First-principles data

- (010)-oriented Ti5NbC5 surface (C2/m): r2SCAN meta-GGA work function 3.9 eV
- Ti10Al3Sb3 (P-62m), (10-10) surface: r2SCAN meta-GGA work function 4.3 eV
- (001)-oriented TiGe surface (Pnma): GGA-PBEsol work function 4.2 eV
- (211)-oriented MnCuGa surface (Imma): r2SCAN meta-GGA work function 4.4 eV